DFT results

Calculations on the (100) surface of Cs2Te3 [Immm] (8.8 Å film) with HSEsol yield an electron affinity of 2.57 eV.
With rVV10, we obtain for a sheet of Hf3Se4Te2 [C2/m] (2 layers) an electron affinity of 5.01 eV.
Calculations on the (100) surface plane of orthorhombic MgZn$_2$S$_2$Te [Imm2] (4.0 Å thick) with LDA yield an electron affinity of 3.35 eV.
Calculations on the (001) surface plane of monoclinic Sr$_2$TaN$_3$ [C2/c] (12.5 Å thick) with PBEsol yield an electron affinity of 2.24 eV.